Simulation summary

compound & system & theory & substitution energy [eV] \\
\hline
austenite (elemental iron) & silver substitutional (AgFe), 1 in 27 & SevenNet-0 (machine-learned potential) & 1.23 \\
WC-type ruthenium monoboride & antimony-on-ruthenium substitution (SbRu), 1 in 18 & DFT-r2SCAN & 5.08 \\